Simulation summary

According to r²SCAN, a neutral Si_C center (next to 4 Si) in TiSi₄C₅ [I-4] (40-atom supercell, referenced to the pure elements) has a formation energy of 3.11 eV.
According to HSEsol+SOC, L21 TaNi₂Al(110) surface (10.5 Å slab) has an electronic density of states near the Fermi level (within about 0.2 eV) of 0.348 states/eV per atom.
According to WC, TiPtIn [P-62m] has a net magnetization of 0.12 Bohr magnetons per atom.
At the r²SCAN+rVV10 level, Ti₃Ta₂NbRu₆ [P4mm] shows an electronic density of states near the Fermi level (within about 0.4 eV) of 0.987 states/eV per atom.
At the PET-OMat-S (machine-learned potential) level, a neutral V_Ti center in TiAl₅ [Cmmm] (36-site supercell, μ_Al at the Al-rich limit) shows a formation energy of 0.24 eV.
At the HSE06 level, La₂FePdO₆(11-20) surface [R-3] (8.5 Å slab) (remark: not the ground state) shows a maximum site-projected spin moment of 3.559 Bohr magnetons.
According to r²SCAN, RuFeIr₄ [Pmmm] has a length of lattice vector a of 2.699 Å, a length of lattice vector b of 3.797 Å and a c lattice constant of 8.070 Å.
According to OFR2, a Ta_Zr center (7-fold site) in Zr₃CoSi₃ [C2/m] (substitution level 1/18) has an electronic density of states near the Fermi level (within about 0.4 eV) of 0.543 states/eV per atom.
According to HISS, Sc₃PdGe₃(100) surface [C2/m] (9.5 Å slab) has a calculated band gap Eg of 0.00 eV.
According to PBEsol+DMFT, CoMnS₃(100) surface [P2₁/m] (11.3 Å slab) has a largest screened d-shell local moment in the paramagnetic phase of 3.007 Bohr magnetons and a largest equal-time local magnetic moment of any d shell of 3.290 Bohr magnetons.
At the r²SCAN+SOC level, Ga substituting for Pd in A15 V3Pd [Pm-3n] (25% Ga) shows an electronic density of states near the Fermi level (within about 0.4 eV) of 1.066 states/eV per atom.
According to r²SCAN, a neutral V_Cu center in Sc₄IrNiCu₂ [R-3m] (32-site supercell) has a mean outward NN displacement Δr around the defect of -0.041 Å and a maximum host-atom displacement of 0.081 Å.
According to r²SCAN, the (111) surface of CrRh3 [Pm-3m] (8.6 Å film) has an electronic density of states near the Fermi level (within about 0.2 eV) of 1.085 states/eV per atom, a spin polarization around the Fermi energy of 36.71 % and a maximum site-projected spin moment of 3.475 Bohr magnetons.
At the r²SCAN level, RhPd₄Zn₅(101) surface [P4/mmm] (8.9 Å slab) shows a work function Φ of 4.28 eV.
According to SevenNet-l3i5 (machine-learned potential), Ti₄PtZn [P4/mmm] has a c44 of 62.05 GPa, a Poisson's ratio from the Hill-averaged bulk and shear moduli of 0.376, an aggregate compressional wave velocity VP of 4.878 km s⁻¹, a vt (polycrystal) of 2.172 km s⁻¹ and a ΘD (elastic) of 287.7 K.
At the HSE06 level, the (110) surface of Au4Ag [C2/m] (3.4 Å film) shows a calculated band gap Eg of 0.00 eV.